| Compound | Space group | System | Method | Remark | Result |
|---|---|---|---|---|---|
| VCrPt4 | No. 47 | -3% uniaxial strain along [010] | HSE06 hybrid DFT | doubtful: the cells may be in different spin or electronic states, so their differences needn't come from the stated change | largest on-site spin moment 3.286 μB; E(ε) − E(0) 3.659 meV/atom; applied uniaxial stress (σ > 0 for tension) -0.943 GPa |
| Ca2CoZnO2Se2 | No. 156 | - | optB88-vdW+U | not the ground state | largest on-site spin moment 2.527 μB |